Computed values

Task: estimate the r²SCAN result for MgPt₄ZnGa₂ (space group R3̄m).
Answer: absorption of a small sphere in water (400 to 700 nm) 26 μm²/μm³ and absorption of a small sphere in water (700 to 1350 nm) 4.0 μm²/μm³

Q: What does r²SCAN give for LaMnNi₄ (space group Cmmm)?
A: The absorption of a small sphere in water (400 to 700 nm) is 15 μm²/μm³ and the absorption of a small sphere in water (700 to 1350 nm) is 4.2 μm²/μm³.

Task: estimate the r²SCAN result for Ca₂Ag₂In₃ (space group C2/m).
Answer: absorption of a small sphere in water (400 to 700 nm) 19 μm²/μm³ and absorption of a small sphere in water (700 to 1350 nm) 4.8 μm²/μm³

Task: estimate the r²SCAN result for Pd₉Cu₂Sb (space group P4/mmm).
Answer: absorption of a small sphere in water (400 to 700 nm) 17 μm²/μm³ and absorption of a small sphere in water (700 to 1350 nm) 3.6 μm²/μm³